Calculated properties

Calculations on the (110) surface of tetragonal sodium lanthanum oxide (NaLaO$_2$) (I4$_1$/amd) (10.2 Å film) with PBE+D3 yield an ionisation energy of 3.45 eV.

With PBE, we obtain for neutral antisite aluminum on the gallium sublattice (AlGa) (site 4 of 5) in trigonal Ga$_5$AlN$_4$P$_2$ (P3m1) (36-atom cell) an average outward movement of the atoms coordinating the defect site of -0.063 Å and a largest displacement of a host atom of 0.065 Å.

Calculations on trigonal YScAlN$_3$(11$\bar{2}$0) (P3m1) (4.7 Å film) with PBEsol yield a conduction band minimum below the vacuum level of 2.86 eV.

With HSE06, we obtain for a neutral vacant tantalum site (VTa) in tetragonal barium aluminum tantalate (Ba$_2$AlTaO$_6$) (P4/mmm) (40-atom cell) a calculated max. energy gap near E$_F$ of 3.377 eV, a calculated E$_{gap}$ (HOMO-LUMO) of 0.000 eV, a total spin magnetic moment of the cell of 5 μB and a maximum site-projected spin moment of 0.607 μB.

Calculations on hexagonal-diamond germanium(11$\bar{2}$0) (8.0 Å film, hydrogen-capped) with HSE06 yield an ionisation energy of 5.05 eV.

With r2SCAN, we obtain for a neutral Al vacancy (site 2 of 2) in MgAl3B8 (Pmmm) (48-atom cell) an electronic DOS in a window of about ±0.4 eV centered on the Fermi energy of 0.101 states/eV per atom.

With PBEsol, we obtain for tantalum substituting for chromium (TaCr) in tetragonal chromium disilicide (CrSi$_2$) (I4/mmm) (1 in 9) an electronic DOS in a window of about ±0.4 eV centered on the Fermi energy of 0.233 states/eV per atom.

Calculations on tetragonal HfTaC$_2$(110) (P4/mmm) (6.8 Å film) with PBE yield an average nearest-neighbor distance of 2.224 Å, a slab thickness between the outermost nuclei of 4.638 Å and a minimum interatomic distance of 2.105 Å.

With r2SCAN, we obtain for the (11$\bar{2}$0) surface of cadmoselite (cadmium selenide) (6.4 Å film) an average nearest-neighbor distance of 2.605 Å, a slab thickness between the outermost nuclei of 4.650 Å and a minimum interatomic distance of 2.578 Å.

With PBE, we obtain for trigonal HfTi$_2$N$_3$ (P$\bar{3}$m1) a lattice parameter a of 3.094 Å and a unit-cell edge length c of 7.486 Å.

With PBEsol, we obtain for a (110) film of ScNbGa2 (about 8 Å thick, with Ta for the outermost Nb) a work function Φ of 3.84 eV.

With LDA, we obtain for titanium substituting for platinum (TiPt) (next to 6 Se) in trigonal PtSSe (P3m1) (1 in 8) (remark: doubtful: it includes the strain energy of another functional's geometry) a substitution energy E$_{sub}$ of -2.26 eV.